Computed values

formula, symmetry, case, method, remark, result
Mg3Cd3STe5, P3m1, "In substituting for Cd (next to 3 S and 1 Te), 1 in 12", DFT-PBEsol, "doubtful: the moment doesn't fit the electron count, so bands are partly filled on this k-mesh", cell spin magnetic moment 0.556 μB; largest atomic spin magnetic moment 0.115 μB
La2Ir4GaSi3, P-4m2, "neutral Si vacancy (5-fold site), 30-atom cell, from the pure elements", DFT-r2SCAN, -, formation energy 3.49 eV
Sr2Cu3S2O3, Imm2, -, DFT-PBEsol, -, electronic density of states near the Fermi level (within about 0.4 eV) 0.489 states/eV per atom
RuIrO₄, I4₁md, "(110) slab, 11.2 Å film", DFT-HSE06, doubtful: it includes the strain energy of another functional's geometry, surface energy 2.16 J/m²